Calculated properties

## reaction Si3H8* → SiH3SiHSiH3* + H* on Si-terminated PtSi(011) (axes b < a < c) precovered with 3.8 CH3 per nm², supercell area of 1.58 nm²
harmonic transition-state theory on r2SCAN+rVV10//rev-vdW-DF2 results
remark: the same calculation in rev-vdW-DF2 missed its lab check on clean surfaces' barriers
200 °C forward rate constant, log10(k/s⁻¹): 10.8
300 °C forward rate constant, log10(k/s⁻¹): 11.0
400 °C forward rate constant, log10(k/s⁻¹): 11.1
300 °C reverse rate constant per site at unit coverages, log10(k/s⁻¹): -2.4
log10(reaction probability per collision from the gas) at 300 °C, site blocking by the layer ignored: -1.1

## Al7BN8 (Cm), Mn on Al's site, an ordered alloy, on the 4b site with 4 N neighbours at a mean 1.90 Å
r²SCAN results
shortest Mn–N bond length, q = 0: 1.95 angstrom
Δr(Mn) from the lattice site, q = 0: 0.11 angstrom
shortest Mn–N bond length, q = -1: 2.04 angstrom
Δr(Mn) from the lattice site, q = -1: 0.10 angstrom
shortest Mn–N bond length, q = -2: 2.05 angstrom
Δr(Mn) from the lattice site, q = -2: 0.29 angstrom

## IrSi (Pnma), Hf migration by the vacancy mechanism, on Ir's site, paired with a vacancy of Ir, axes b < a < c
r²SCAN results
remark: this method missed its lab check
Q at fixed vacancy concentration: 2.44 eV

## α-quartz SiO2 (P3221), S on O's site next to Zr on Si's site, net spin 0 μB at charge +2 and 1 μB at charge +1, in a metastable form at charge +1
HISS results
remark: it has rearranged away from the named sites; a lower electronic state was found; one vibration describes it poorly; such values missed their lab check
S_HR in charge state +2, from the geometry of charge state +1: 86
ħΩ (charge +2, +2/+1 configuration coordinate): 34 meV
S_HR in charge state +1, from the geometry of charge state +2: 200
ħΩ (charge +1, +2/+1 configuration coordinate): 18 meV

## one-third dissociated H2S monolayer on zinc-blende ZnS(110) (one molecule per surface Zn, fragments SH and H), band of the wag of SH2 bonded to Zn (mixed with the rock of SH2 bonded to Zn; the higher in wavenumber of 2 such; one mode per cell) at the reacting site after the step S-H* + SiMe3(NMe2) → S-SiMe3* + HNMe2, 1.2 nm² surface cell
rev-vdW-DF2 results
remark: the product may have lower forms
harmonic frequency ω: 714 cm-1

## polar orthorhombic (Pca21) Hf0.5Zr0.5O2 with Ba on 3.12% of the cation sites and W on 3.12% of the cation sites, fully relaxed, one Hf15Zr15BaWO64 special quasirandom structure (SQS), single-domain, x_1 along the long axis and x_3 along P, with P referenced to fluorite
r²SCAN results
remark: not checked against measurements
piezoelectric coefficient e33: -1.89 C/m²
piezoelectric coefficient e31: -3.31 C/m²
piezoelectric coefficient e32: -1.96 C/m²
piezoelectric coefficient e15: -0.47 C/m²
piezoelectric coefficient e24: 0.69 C/m²

## wurtzite GaN, Ca incorporated on the Ga sublattice adjacent to a Li interstitial, charge +1, spin 1/2, about Cs symmetry, nucleus: N with 4 Ga at 1.92 to 1.95 Å, 2.81 Å from the atom with the most spin, mean of 2 alike
DD-PBE0 on HSE06 geometries results
isotropic ¹⁴N hfcc: 3.80 MHz
¹⁴N dipolar HFCC A_dip (A∥ = A_iso + 2A_dip): 3.71 MHz
C_Q(¹⁴N): 0.27 MHz
net spin within the atom's Voronoi cell: 0.066 electrons

## the reaction Ti(cyclo[CCHCHCHCH])(CH3)2(Cp)* → Ti(CH3)2(Cp)* + cyclo[CCHCHCHCH]* on Si-terminated C49-TiSi2(021) (axes a < c < b)
harmonic transition-state theory on rev-vdW-DF2 results
remark: this method missed its lab check on barriers; DFT didn't follow the whole path
200 °C forward rate constant, log10(k/s⁻¹): 1.9
300 °C forward rate constant, log10(k/s⁻¹): 3.9
400 °C forward rate constant, log10(k/s⁻¹): 5.3
300 °C reverse rate constant per site at unit coverages, log10(k/s⁻¹): 1.8

## a-InGaZnO (In:Ga:Zn = 2:1:1), O atom (bonded to 2 In and 1 Ga; 3.41 Å from the defect) at an O vacancy with one H 2.3 Å away (charge -1; as H on metal; the missing O was bonded to 1 In and 2 Ga; the metals nearest to the vacant site are Ga at 1.7 Å, In at 1.7 Å, Ga at 2.2 Å, Zn at 3.2 Å and In at 3.2 Å)
r²SCAN results
remark: not checked against measurements; a learned potential made the glass; it may ionize in a larger cell; metals trap two of the electrons, and in HSE06 such forms are almost never as stable as charge +1; without the cell's charged background, about 0.2 eV higher per unit of positive charge; with the core hole its sign may differ
initial-state O 1s core-level binding energy shift relative to the O average in the defect-free film: -0.13 eV
O 1s BE shift (initial state only, same atom, defective minus pristine): 0.05 eV

## short-circuited TiN(111)/Hf0.5Zr0.5O2(001)/TiN(111) capacitor with a polar Pca2_1 film and N-terminated electrodes, 8 cation layers thick, ordered alloy, rock-salt TiN strained to match the film, abrupt interfaces, single domain, polarization referenced to cubic fluorite, 1/2 extra H per outermost cation at the top interface, polarization pointing away from that interface
r2SCAN+rVV10 results
remark: not checked against measurements; an electrode reconstructed
electric field across the film thickness (negative when opposing the polarisation): 13.2 MV/cm

## polar orthorhombic HfO2 (#29), F incorporated on the O sublattice adjacent to La incorporated on the Hf sublattice, charge +1, spin 1/2, on the O site with 3 Hf at a mean 2.10 Å, about C1 symmetry, nucleus: O with 1 O at 2.07 Å, 2 Hf at 2.09 to 2.10 Å and 1 La at 2.31 Å, with the most spin
DD-PBE0 on HSE06 geometries results
remark: a lower, rearranged state exists; the electron may be partly the host's own
¹⁷O A_iso: -56.0 MHz
electron–nuclear dipolar coupling constant T for ¹⁷O (A∥ = A_iso + 2T): -84.4 MHz
e²qQ/h for ¹⁷O: -8.68 MHz
net spin within the atom's Voronoi cell: 0.510 electrons

## zinc-blende GaP, As incorporated on the P sublattice adjacent to the P vacancy, in the lowest-energy configuration along its migration path
PBEsol results
remark: a rival form or path lies close; not checked against measurements
V_rel (q = -1, E_F = VBM): -18.2 Å3
relaxation volume in charge state -1 with the Fermi level at the conduction band minimum: -14.8 Å3